crystal & symmetry & system & functional & remark & formation energy [eV] \\
\hline
Y5BSe4 & I4/m & neutral Y vacancy (next to 2 B and 4 Se), 40-atom cell, from the pure elements & r²SCAN+SOC & doubtful: it includes the strain energy of another functional's geometry & 3.0 \\
VNbO4 & P-6m2 & neutral Nb vacancy, 24-atom cell, from the pure elements & r²SCAN+D3(BJ) & doubtful: it includes the strain energy of another functional's geometry & 6.2 \\
monoclinic Al$_2$In$_3$N$_3$As$_2$ & Cm & neutral interstitial Li atom ($\mathrm{Li_{i}}$), 30-atom supercell, referenced to the pure elements & GGA-PBEsol & - & -0.2 \\
Ti2IrRh9 & P4/mmm & neutral Rh vacancy (site 4 of 4), 48-atom cell, from the pure elements & HSE06 & doubtful: it includes the strain energy of another functional's geometry & 2.8 \\
trigonal RhZr$_6$Sb$_2$ & P31m & neutral Sb vacancy defect ($\mathrm{Vac_{Sb}}$), 27-atom supercell, referenced to the pure elements & r²SCAN+SOC & doubtful: it includes the strain energy of another functional's geometry & 4.6 \\
trigonal Ga$_6$P$_2$AsSb$_3$ & P3m1 & neutral Ga vacancy defect ($\mathrm{Vac_{Ga}}$) (next to 3 As and 1 Sb), 36-atom supercell, referenced to the pure elements & MACE-MPA-0 (machine-learned potential) & - & 1.8 \\
tetragonal NbNaCs$_2$OF$_5$ & I4mm & neutral interstitial Na ($\mathrm{Na_{i}}$), 30-atom supercell, referenced to the pure elements & r²SCAN & - & 1.7 \\
monoclinic Al$_3$Ga$_3$P$_4$As$_2$ & Cm & neutral P antisite on the Al site ($\mathrm{P_{Al}}$) (next to 1 As and 3 P), 36-atom supercell, referenced to the pure elements & HSE06 & doubtful: it includes the strain energy of another functional's geometry & 3.5 \\
trigonal Zn$_5$MgS$_3$Te$_3$ & P3m1 & neutral Zn antisite on the Te site ($\mathrm{Zn_{Te}}$) (site 1 of 3), 36-atom supercell, referenced to the pure elements & PET-OMat-S (machine-learned potential) & - & 2.9 \\
tetragonal Ni$_4$HfSi$_2$ & P4$_2$/mnm & neutral Ni vacancy defect ($\mathrm{Vac_{Ni}}$), 28-atom supercell, referenced to the pure elements & r²SCAN+rVV10 & doubtful: it includes the strain energy of another functional's geometry & 1.9 \\
rhombohedral AlCr$_3$Mn$_2$S$_8$ & R$\bar{3}$m & neutral Mn antisite on the Cr site ($\mathrm{Mn_{Cr}}$), 28-atom supercell, referenced to the pure elements & GGA-PBEsol & - & 0.4 \\
trigonal Ga$_2$In$_3$ScN$_6$ & P3m1 & neutral N vacancy defect ($\mathrm{Vac_{N}}$) (site 3 of 6), 36-atom supercell, referenced to the pure elements & LDA & doubtful: it includes the strain energy of another functional's geometry & 2.3 \\
tetragonal CoTl$_3$Cl$_5$ & I4/mcm & neutral Tl vacancy defect ($\mathrm{Vac_{Tl}}$) (10-fold site), 36-atom supercell, referenced to the pure elements & PET-OMat-S (machine-learned potential) & - & 1.6 \\
tetragonal CoRuLaB$_2$ & I$\bar{4}$m2 & neutral B vacancy defect ($\mathrm{Vac_{B}}$), 25-atom supercell, referenced to the pure elements & PET-OMat-S (machine-learned potential) & - & 2.1 \\
In4Ga2P3Sb3 & C2 & neutral Ga vacancy, 24-atom cell, from the pure elements & LDA & doubtful: it includes the strain energy of another functional's geometry & 2.6 \\
rhombohedral WTa$_2$Hf$_2$C$_5$ & R$\bar{3}$m & neutral C vacancy defect ($\mathrm{Vac_{C}}$) (next to 3 Ta and 3 W), 40-atom supercell, referenced to the pure elements & GGA-PBEsol & - & -0.4 \\
monoclinic Zn$_4$Pt$_4$La$_3$ & C2/m & neutral interstitial La ($\mathrm{La_{i}}$), 33-atom supercell, referenced to the pure elements & r²SCAN & - & 1.7 \\
rhombohedral ZnCuIrSr & R3m & neutral Ir antisite on the Zn site ($\mathrm{Ir_{Zn}}$), 32-atom supercell, referenced to the pure elements & MACE-MPA-0 (machine-learned potential) & - & 0.2 \\
hexagonal Ni$_2$Si$_3$ & P6$_3$/mmc & neutral Si vacancy defect ($\mathrm{Vac_{Si}}$) (6-fold site), supercell of 40 atoms, under silicon-rich conditions & PET-OMat-S (machine-learned potential) & - & 2.2 \\
rhombohedral MoTi$_4$C$_4$N & R$\bar{3}$m & neutral Ti antisite on the Mo site ($\mathrm{Ti_{Mo}}$), 40-atom supercell, referenced to the pure elements & GGA-PBEsol & - & -1.9 \\
Rb2Sn2O3 & R-3m & neutral Sn vacancy, 28-atom cell, from the pure elements & LDA & doubtful: it includes the strain energy of another functional's geometry & 4.6 \\
orthorhombic Ga$_5$CoIr$_6$ & Immm & neutral Ir vacancy defect ($\mathrm{Vac_{Ir}}$) (8-fold site), 24-atom supercell, referenced to the pure elements & r²SCAN & doubtful: it includes the strain energy of another functional's geometry & 0.6 \\
tetragonal WTa$_2$ZrC$_4$ & I$\bar{4}$m2 & neutral Zr vacancy defect ($\mathrm{Vac_{Zr}}$), 32-atom supercell, referenced to the pure elements & optPBE-vdW & - & 4.0 \\
tetragonal Ga$_7$ZnCa$_2$ & P$\bar{4}$m2 & neutral Ca vacancy defect ($\mathrm{Vac_{Ca}}$), 30-atom supercell, referenced to the pure elements & HSE06 & doubtful: it includes the strain energy of another functional's geometry & 2.5 \\
orthorhombic Ga$_3$In$_2$P$_4$As & Imm2 & neutral interstitial P ($\mathrm{P_{i}}$), 30-atom supercell, referenced to the pure elements & r²SCAN & - & 2.9 \\
rhombohedral Y$_8$As$_4$PSe$_3$ & R$\bar{3}$m & neutral Se antisite on the As site ($\mathrm{Se_{As}}$) (site 2 of 2), 32-atom supercell, referenced to the pure elements & optPBE-vdW & doubtful: it includes the strain energy of another functional's geometry & -0.4 \\
trigonal Al$_2$GaN$_2$P & P3m1 & neutral interstitial P ($\mathrm{P_{i}}$), 24-atom supercell, referenced to the pure elements & GGA-PBEsol & - & 3.1 \\
tetragonal Ti$_2$Ba$_2$O$_5$ & P4/mmm & neutral interstitial He atom ($\mathrm{He_{i}}$), 36-atom supercell, referenced to the pure elements & optB88-vdW & doubtful: it includes the strain energy of another functional's geometry & 1.1 \\
cubic Al$_5$LiO$_8$ & P4$_3$32 & neutral O vacancy defect ($\mathrm{Vac_{O}}$) (next to 3 Al and 1 Li), 56-atom supercell, referenced to the pure elements & LDA & doubtful: it includes the strain energy of another functional's geometry & 7.4 \\
Sc12TiAl3 & P4/mmm & neutral Al interstitial, 32-atom cell, from the pure elements & HSE06 & doubtful: it includes the strain energy of another functional's geometry & 1.0 \\
monoclinic CuYS$_2$ & P2$_1$/c & neutral interstitial H atom ($\mathrm{H_{i}}$), 32-atom supercell, referenced to the pure elements & r²SCAN & - & 1.3 \\
orthorhombic Al$_6$Ni$_2$CoRu$_3$ & Amm2 & neutral Co antisite on the Al site ($\mathrm{Co_{Al}}$) (next to 6 Al, 4 Ni and 4 Ru), 24-atom supercell, referenced to the pure elements & GGA-PBEsol & - & 2.0 \\